Simulation summary

Pt3NiZnO8 [R-3m]
functional: r²SCAN+U
calculated density: 8.77 g/cm^3
energy relative to competing phases: 72 meV per atom

ZrAl3-type TlPd3
functional: r2SCAN
calculated density: 13.15 g/cm^3
energy relative to competing phases: -30 meV per atom
E_coh: 3.84 eV atom⁻¹
DOS(E_F): 0.20 per eV per atom

SnSr3O5 [Imma]
functional: r2SCAN
calculated density: 5.39 g/cm^3
energy relative to competing phases: 39 meV per atom
E_coh: 5.22 eV atom⁻¹

Ti16Ge5N12 [R3m]
functional: r2SCAN
calculated density: 5.77 g/cm^3
energy relative to competing phases: 42 meV per atom
E_coh: 6.13 eV atom⁻¹
DOS(E_F): 0.46 per eV per atom

IrSiAsP [P2_1/c]
functional: r2SCAN
calculated density: 8.02 g/cm^3
energy relative to competing phases: 66 meV per atom
E_coh: 5.04 eV atom⁻¹

Ta2Cs3As4O12Cl [P2_1/c]
functional: r2SCAN
calculated density: 4.79 g/cm^3
energy relative to competing phases: 44 meV per atom
E_coh: 5.01 eV atom⁻¹

BeHPO4·H2O [P1]
functional: r²SCAN+rVV10
calculated density: 2.25 g/cm^3
energy relative to competing phases: 7 meV per atom
E_coh: 4.83 eV atom⁻¹

lithium hafnium chloride (Li2HfCl6) [P-31m]
functional: r²SCAN+rVV10
calculated density: 3.54 g/cm^3
energy relative to competing phases: 27 meV per atom
E_coh: 4.13 eV atom⁻¹

V2MnMgO8 [C2/m]
functional: r²SCAN+U
calculated density: 3.68 g/cm^3
energy relative to competing phases: 20 meV per atom

Al2Zn2Ir5NaAs [P4/nmm]
functional: r2SCAN
calculated density: 12.18 g/cm^3
energy relative to competing phases: 178 meV per atom
E_coh: 4.96 eV atom⁻¹
DOS(E_F): 0.54 per eV per atom

Mg4V2O9 [Ibam]
functional: r²SCAN+U
calculated density: 2.97 g/cm^3
energy relative to competing phases: 151 meV per atom

RuVHf15Mg15B64 [P6/mmm]
functional: r2SCAN
calculated density: 6.94 g/cm^3
energy relative to competing phases: 38 meV per atom
E_coh: 6.09 eV atom⁻¹
DOS(E_F): 0.13 per eV per atom

CdCu2Si3Se8 [I-4]
functional: r2SCAN
calculated density: 4.75 g/cm^3
E_coh: 3.52 eV atom⁻¹

Nb2Ti2HfC4As [R-3m]
functional: r2SCAN
calculated density: 7.91 g/cm^3
energy relative to competing phases: -3 meV per atom
E_coh: 7.12 eV atom⁻¹
DOS(E_F): 0.27 per eV per atom

CoPrGe [P4/nmm]
functional: r2SCAN
calculated density: 7.35 g/cm^3
energy relative to competing phases: 33 meV per atom
DOS(E_F): 0.31 per eV per atom

Fe3GaSb [P-6m2]
functional: r2SCAN
calculated density: 7.89 g/cm^3
E_coh: 3.90 eV atom⁻¹
DOS(E_F): 0.463 per eV per atom